triclinic (C₄H₄N₂)(C₂I₂) in P1̄ / DFT (r2SCAN) / r2SCAN electronic dielectric constant: 3.46
monoclinic In₂Ba₅O₂(010) in C2/m / DFT (r2SCAN) (remark: on (010), N next to Ba, H to O) / r2SCAN energy of NH₃ fragments coadsorbed on neighboring sites: -0.20 eV